Calculations on interstitial oxygen near the interface between amorphous HfO2 and monolayer WS2 (0.1 Å into the monolayer WS2 from interface 1, bonded to 1 S at charge 0, bonded to 1 H + 1 Hf at charge -2) with TASK (remark: one site in one model; shallow levels aren't counted; the defect moves or rebonds away from this site) yield a stable charge with the Fermi level at the VBM of monolayer WS2 of 0.00 e and a stable charge with the Fermi level at the CBM of monolayer WS2 of -2 e.